Q: What does r²SCAN+rVV10 give for K4AsBr (space group I41/amd, no. 141)?
A: The K 3p orbital occupancy per atom is 6.0, the occupied K 3p band centre relative to the VBM is -14.97 eV, the As 4s orbital occupancy per atom is 1.8, the occupied As 4s band centre relative to the VBM is -8.51 eV, the As 4p orbital occupancy per atom is 4.8 and the occupied As 4p band centre relative to the VBM is -0.37 eV.

Q: What does r²SCAN+rVV10 give for Er6IrI10 (space group P-1, no. 2)?
A: The stiffness matrix element C11 is 48.6 GPa, the stiffness matrix element C12 is 10.4 GPa, the stiffness matrix element C13 is 11.0 GPa, the stiffness matrix element C22 is 48.3 GPa, the stiffness matrix element C23 is 12.9 GPa and the stiffness matrix element C33 is 44.0 GPa.

Q: What does r²SCAN shifted to the HSE06 gap give for GdTbAg2Se4 (space group Cmm2) (remark: 4f levels left out)?
A: The calculated energy difference ΔE (absorption onset minus band gap) is 0.48 eV, the E_onset (direct absorption, α = 10/μm) is 2.83 eV, the linear absorption coefficient (direct transitions, 589 nm) is 0.0071 per μm and the ideal solar cell efficiency for a 0.5 μm thick absorber with direct absorption only is 12.1 %.

Task: estimate the r²SCAN+U result for Ba7CuFe6F34 (space group C2/m, no. 12).
Answer: calculated direct gap Eg^dir 1.64 eV

Task: estimate the r²SCAN+rVV10 result for CuPuH2Cl8 (space group P-1, no. 2).
Answer: formation energy from the elements -1.3 eV atom⁻¹

Task: estimate the r2SCAN meta-GGA result for K3P6N11 (space group P4132).
Answer: nearest-neighbour P–N distance 1.59 Å and nearest-neighbour K–N distance 2.75 Å

Q: What does HSE06 hybrid DFT give for BaRhOF4 (space group Pbcm, no. 57)?
A: The largest sphere-integrated Rh moment magnitude is 0.50 μB and the largest sphere-integrated O moment magnitude is 0.30 μB.

Task: estimate the GW (G0W0@r²SCAN) result for anticotunnite Li2O.
Answer: calculated band-gap energy 9.1 eV
Measurements on Li2O (Fm-3m) find a band gap of 8.0 eV (single crystal).

Task: estimate the r²SCAN+rVV10 result for Ag2SnTe2Se (space group Cmc21, no. 36).
Answer: dE_g/dP 18.8 meV/GPa, calculated ∂Eg/∂(ln V) -0.85 eV, calculated dE_g^dir/d ln V -0.61 eV and bulk modulus of elasticity 45.2 GPa

Task: estimate the HSE06 hybrid DFT result for DySI (space group Pmmn, no. 59) (remark: 4f levels left out).
Answer: calculated band-gap energy 3.5 eV

Q: What does r2SCAN meta-GGA give for K2ZrOsO6 (space group Fm-3m, no. 225)?
A: The nearest-neighbour Os–O distance is 1.91 Å, the nearest-neighbour Zr–O distance is 2.09 Å and the nearest-neighbour K–O distance is 2.83 Å.

Q: What does HSE06 hybrid DFT give for Cs3ReF8 (space group P63mc, no. 186)?
A: The calculated direct gap Eg^dir is 4.10 eV.

Q: What does r²SCAN + spin-orbit coupling give for Ni2ZrSi (space group P63/mmc, no. 194)?
A: The magnetocrystalline anisotropy constant is -0.078 MJ/m³, the E_MAE is -0.013 meV per magnetic atom and the spin-only magnetisation is 0.06 T.

Task: estimate the r²SCAN shifted to the HSE06 gap result for SrFeOS (space group P21/m, no. 11).
Answer: E_onset (direct absorption, α = 1/μm) 2.88 eV, calculated energy difference ΔE (absorption onset minus band gap) 0.23 eV, E_onset (direct absorption, α = 10/μm) 2.96 eV, linear absorption coefficient (direct transitions, 589 nm) 0.00 per μm and ideal solar cell efficiency for a 0.5 μm thick absorber with direct absorption only 5.2 %

Task: estimate the r2SCAN meta-GGA result for Zr4Pt2In5 (space group P2/m).
Answer: ε1 at 633 nm 1.8 and ε2 at 633 nm 24

Task: estimate the r²SCAN+U result for Rb3Mn2Cl4F3 (space group Imm2, no. 44).
Answer: mean Bader atomic volume of rubidium 26.5 Å3, mean Bader atomic volume of manganese 10.9 Å3, mean Bader atomic volume of chlorine 31.6 Å3 and mean Bader atomic volume of fluorine 16.5 Å3

Task: estimate the r2SCAN meta-GGA result for TiFeRhPt (space group I-4m2, no. 119).
Answer: electric field gradient (EFG) Vzz at titanium nuclei -1.09 ×10²¹ V/m², Ti quadrupolar asymmetry parameter ηQ 0.00, unsigned quadrupole coupling constant (QCC) of Ti 6.51 MHz, highest Ti NQR frequency 1.40 MHz, electric field gradient (EFG) Vzz at iron nuclei 5.75 ×10²¹ V/m² and Fe quadrupolar asymmetry parameter ηQ 0.00

Task: estimate the r2SCAN meta-GGA result for AgGe2As3 (space group Cc).
Answer: free-carrier plasma frequency 1.02 eV, rms band velocity at the Fermi level 4.16 ×10⁵ m/s, ρ0λ product 215 ×10⁻¹⁶ Ω m², lowest free-carrier plasma energy 0.81 eV, ħω_p (max) 1.32 eV and resistivity scaling figure of merit ρλ for the best axis 130 ×10⁻¹⁶ Ω m²

Q: What does r2SCAN meta-GGA give for Ba7Ga10 (space group R-3m, no. 166)?
A: The stiffness matrix element C11 is 70.3 GPa, the stiffness matrix element C12 is 13.4 GPa, the stiffness matrix element C13 is 18.3 GPa, the stiffness matrix element C33 is 59.6 GPa, the stiffness matrix element C44 is 22.1 GPa and the stiffness matrix element C14 is -0.3 GPa.

Task: estimate the r2SCAN meta-GGA result for Au4In2Si (space group P21/m, no. 11).
Answer: bandgap calculated with spin–orbit coupling (SOC) 0.00 eV

Q: What does r²SCAN+rVV10 give for Tl4TeSe5 (space group I4/m)?
A: The colour parameter L* is 85, the a* coordinate in CIELAB color space is 0.00, the b* is 7 and the C*ab is 7.

Task: estimate the r2SCAN meta-GGA result for Ta3Ru5 (space group Cmmm, no. 65).
Answer: unscreened Drude plasma energy 4.48 eV, minimum principal-axis bare plasma energy ħω_p,min 3.91 eV, lowest plasmon energy ħω_pl 11.32 eV, solar-weighted absorptance of an optically thick sample 41 %, daylight transmission at 10 nm thickness 13 % and width of the photon-energy range with hyperbolic dispersion 0.00 eV

Q: What does r2SCAN meta-GGA give for InSn2S4 (space group Cmmm, no. 65)?
A: The free-carrier plasma frequency is 3.76 eV, the rms band velocity at the Fermi level is 7.06 ×10⁵ m/s, the ρ0λ product is 26.1 ×10⁻¹⁶ Ω m², the lowest free-carrier plasma energy is 3.52 eV, the ħω_p (max) is 4.08 eV and the resistivity scaling figure of merit ρλ for the best axis is 21.7 ×10⁻¹⁶ Ω m².

Q: What does r²SCAN+rVV10 give for GaNb2Te4 (space group P21/c, no. 14)?
A: The cell volume per atom is 26 Å^3/atom.